According to RPBE, a 3-atom Al cluster on bare TiN(100) (lowest form found, unreacted with the surface) (remark: the same calculation in r2SCAN+rVV10 missed its lab check) has a cluster binding energy per atom vs. separated adatoms on the surface (positive = bound) of 0.45 eV, an energy to remove one atom from the cluster as an isolated adatom of 0.57 eV, an energy per atom relative to the bulk metal of 0.61 eV and a mean adsorption energy per atom relative to free atoms (positive = exothermic) of 2.55 eV.
According to r²SCAN+rVV10, Al ad-cluster of 3 atoms on Si(111) with full H termination, one H to each top Si atom (lowest form found, unreacted with the surface) (remark: this method missed its lab check; rests on an intact structure that is metastable against reacting with the surface) has a cluster binding energy per atom vs. separated adatoms on the surface (positive = bound) of 0.75 eV, an energy to remove one atom from the cluster as an isolated adatom of 1.24 eV, an energy per atom relative to the bulk metal of 2.17 eV and a mean adsorption energy per atom relative to free atoms (positive = exothermic) of 1.57 eV.
According to RPBE, Co_2 cluster on bare TaN(100) with a distorted cubic structure of the substrate (lowest form found, unreacted with the surface) (remark: the same calculation in r2SCAN+rVV10 missed its lab check; a soft, vacancy-free slab, unlike the real crystal) has a cluster binding energy per atom vs. separated adatoms on the surface (positive = bound) of 0.32 eV, an energy to remove one atom from the cluster as an isolated adatom of 0.63 eV, an energy per atom relative to the bulk metal of 1.52 eV and a mean adsorption energy per atom relative to free atoms (positive = exothermic) of 2.83 eV.
At the RPBE level, cluster of 4 Pt atoms on Cu(100) (lowest form found, unreacted with the surface) (remark: the same calculation in r2SCAN+rVV10 missed its lab check; a larger cell may hold a lower, longer shape) shows a cluster binding energy per atom vs. separated adatoms on the surface (positive = bound) of 0.18 eV, an energy to remove one atom from the cluster as an isolated adatom of 0.05 eV, an energy per atom relative to the bulk metal of 0.26 eV, a mean adsorption energy per atom relative to free atoms (positive = exothermic) of 4.57 eV and a binding energy relative to separate adsorbed clusters of 2 and 2 atoms (positive if bound) of 0.48 eV.
According to rev-vdW-DF2, a 5-atom Ru cluster on α-cristobalite SiO2(101) with 4.9 single silanols per nm² (lowest form found, unreacted with the surface) (remark: the same calculation in r2SCAN+rVV10 missed its lab check; may include a change of the surface itself; rests on an intact structure that is metastable against reacting with the surface; a cluster changed between flat and heaped in this method) has a cluster binding energy per atom vs. separated adatoms on the surface (positive = bound) of 3.05 eV, an energy to remove one atom from the cluster as an isolated adatom of 4.12 eV, an energy per atom relative to the bulk metal of 3.24 eV, a mean adsorption energy per atom relative to free atoms (positive = exothermic) of 3.92 eV and a binding energy relative to separate adsorbed clusters of 3 and 2 atoms (positive if bound) of 5.40 eV.
At the r²SCAN+rVV10 level, Pd_3/α-Al2O3(0001) (clean surface) (lowest form found, unreacted with the surface) (remark: this method missed its lab check; the flat form isn't level) shows a cluster binding energy per atom vs. separated adatoms on the surface (positive = bound) of 0.69 eV, an energy to remove one atom from the cluster as an isolated adatom of 1.37 eV and a mean adsorption energy per atom relative to free atoms (positive = exothermic) of 2.53 eV.
According to r²SCAN+rVV10, a 2-atom Ag cluster on Ru(0001), with a full layer of H in fcc hollows (lowest form found, unreacted with the surface) (remark: this method missed its lab check) has a cluster binding energy per atom vs. separated adatoms on the surface (positive = bound) of 0.11 eV, an energy to remove one atom from the cluster as an isolated adatom of 0.21 eV, an energy per atom relative to the bulk metal of 1.07 eV and a mean adsorption energy per atom relative to free atoms (positive = exothermic) of 2.10 eV.
At the rev-vdW-DF2 level, an adsorbed rhodium cluster of 4 atoms on single-layer MoSe2 (lowest form found, unreacted with the surface) (remark: the same calculation in r2SCAN+rVV10 missed its lab check) shows a cluster binding energy per atom vs. separated adatoms on the surface (positive = bound) of 0.74 eV, an energy per atom relative to the bulk metal of 2.37 eV and a mean adsorption energy per atom relative to free atoms (positive = exothermic) of 3.74 eV.
At the r²SCAN+rVV10 level, a 5-atom Ti cluster on a free monolayer of MoS2, with one top S in 16 missing (lowest form found, unreacted with the surface) (remark: this method missed its lab check; each separated part has a vacancy of its own; rests on an intact structure that is metastable against reacting with the surface; the flat form isn't level) shows a cluster binding energy per atom vs. separated adatoms on the surface (positive = bound) of -1.31 eV, an energy to remove one atom from the cluster as an isolated adatom of -1.47 eV and a binding energy relative to separate adsorbed clusters of 3 and 2 atoms (positive if bound) of -0.52 eV.